{"compound": "trigonal ruthenium platinum nickel germanide Ru3PtNi3Ge4", "space_group": "P3m1, no. 156", "method": "PBEsol", "cell parameter a [Å]": 4.010, "unit-cell edge length c [Å]": 10.84, "crystal density [g/cc]": 10.62, "average nearest-neighbor distance [Å]": 2.415, "minimum first-shell distance around Ge [Å]": 2.316, "longest Ge–X distance (X = first-shell neighbor) [Å]": 2.823}
{"compound": "orthorhombic titanium ruthenium iridium oxide Ti2RuIrO8", "space_group": "Cmm2, no. 35", "system": "-3% axial strain in the [010] direction", "method": "PBE", "cell parameter a [Å]": 6.548, "lattice parameter b [Å]": 6.393, "unit-cell edge length c [Å]": 6.104, "crystal density [g/cc]": 6.720, "average nearest-neighbor distance [Å]": 1.938, "minimum first-shell distance around Ti [Å]": 1.924}